Simulation summary

compound; functional; F-Si distance in the transition state (breaking bond) [Å]; magnitude of the transition state's imaginary frequency (rigid slab) [cm-1]; net Bader charge on the adsorbate in the transition state [e]; zero-point correction to the forward barrier [eV]
the reaction SiClF* → SiCl* + F* on Si-terminated C54-TiSi2(111); rev-vdW-DF2; 2.25; 161; -0.77; -0.03